Simulation summary

DFT-r2SCAN run on tetragonal Ti8CO4 [P-4m2], neutral titanium monovacancy (next to 3 O), 26-atom simulation cell, with respect to the elemental phases finished: defect formation enthalpy ΔH_f = 1.66 eV
MACE-MPA-0 (machine-learned potential) run on tetragonal PtCoCa2N [P4/mmm], neutral cobalt antisite on the platinum site, 30-atom simulation cell, with respect to the elemental phases finished: defect formation enthalpy ΔH_f = 2.82 eV
PET-OMat-S (machine-learned potential) run on triclinic WNbS4 [P1], neutral tungsten monovacancy, 36-atom simulation cell, with respect to the elemental phases (remark: doubtful: it includes the strain energy of another functional's geometry) finished: defect formation enthalpy ΔH_f = 6.08 eV
DFT-r2SCAN run on monoclinic Al3Ga2In3As8 [Cm], neutral indium monovacancy (site 2 of 3), 48-atom simulation cell, with respect to the elemental phases (remark: doubtful) finished: defect formation enthalpy ΔH_f = 3.62 eV
DFT-r2SCAN run on trigonal Pd6Ge2S [P31m], neutral palladium monovacancy (4-fold site), 27-atom simulation cell, with respect to the elemental phases finished: defect formation enthalpy ΔH_f = 0.70 eV
PET-OMAD-S (machine-learned potential) run on monoclinic Sn2W2S7Se [Cm], neutral tin antisite on the tungsten site, 36-atom simulation cell, with respect to the elemental phases finished: defect formation enthalpy ΔH_f = 0.61 eV
DFT-PBEsol run on CaMg6Cu6 [P6/mmm], neutral Cu vacancy, 39-atom cell, from the pure elements finished: defect formation enthalpy ΔH_f = 0.92 eV
DFT-r2SCAN run on orthorhombic Mn2CrC [Cmcm], neutral manganese monovacancy, 24-atom simulation cell, with respect to the elemental phases finished: defect formation enthalpy ΔH_f = 1.49 eV
DFT-PBEsol run on monoclinic Al4In4P7As [Pm], neutral aluminum monovacancy (site 4 of 4), 32-atom simulation cell, with respect to the elemental phases finished: defect formation enthalpy ΔH_f = 4.35 eV
DFT-PBEsol run on tetragonal scandium oxyorthosilicate [I4_1/amd], neutral oxygen monovacancy (4-fold site), 32-atom simulation cell, with respect to the elemental phases finished: defect formation enthalpy ΔH_f = 6.71 eV
r2SCAN+SOC run on Zr3TiSb2As2 [P3m1], neutral Ti-on-As antisite (next to 3 Ti and 3 Zr), 32-atom cell, from the pure elements (remark: doubtful: it includes the strain energy of another functional's geometry) finished: defect formation enthalpy ΔH_f = 4.46 eV
DFT (LDA) run on CsGeO6I [P312], neutral F interstitial, 27-atom cell, from the pure elements (remark: doubtful: it includes the strain energy of another functional's geometry) finished: defect formation enthalpy ΔH_f = 0.14 eV
DFT-HSE06 run on hexagonal GaRuY [P-6m2], neutral yttrium monovacancy, 36-atom simulation cell, with respect to the elemental phases (remark: doubtful: it includes the strain energy of another functional's geometry) finished: defect formation enthalpy ΔH_f = 3.99 eV
DFT-PBEsol run on tetragonal ordered Mg0.5Zn0.5Pd [I4/mmm], neutral palladium antisite on the zinc site, 32-atom simulation cell, with respect to the elemental phases finished: defect formation enthalpy ΔH_f = 0.56 eV
DFT-PBEsol run on rhombohedral Pb4SSe2Te [R3m], neutral lead monovacancy (next to 6 Se), 32-atom simulation cell, with respect to the elemental phases finished: defect formation enthalpy ΔH_f = 2.20 eV
r2SCAN+D4 run on In3Al4As4Sb3 [P1], neutral Sb-on-In antisite (next to 4 Sb), 42-atom cell, from the pure elements (remark: doubtful: it includes the strain energy of another functional's geometry) finished: defect formation enthalpy ΔH_f = 1.59 eV